Compound & Symmetry & System & Method & Remark & Work function [eV] \\
\hline
Ru(0001) with one in four surface atoms substituted by Sb & - & - & r2SCAN+rVV10 & the slab's magnetism may be an artefact; the added element's arrangement is assumed & 4.60 \\
Rh$_2$Si(001) surface & Pnma, orthorhombic & outer planes as cut: Si/Rh/Rh/Si at depths of 0.0/0.3/1.3/1.6 Å, axes: 5.5 × 3.9 × 7.4 Å & RPBE//rev-vdW-DF2 & not checked against measurements & 4.54 \\